{"formula": "tetragonal (P42/nmc) Hf0.25Zr0.75O2 with Mg on 3.12% of the cation sites and compensating vacancies on 1.56% of the O sites", "case": "stress-free, one quasi-random Zr24Hf7MgO63 cell", "xc": "r2SCAN+rVV10", "Q_Bader(Mg), mean [e]": 1.77, "Q_Bader(Zr), mean [e]": 2.70, "Q_Bader(Hf), mean [e]": 2.74, "Q_Bader(O), mean [e]": -1.36}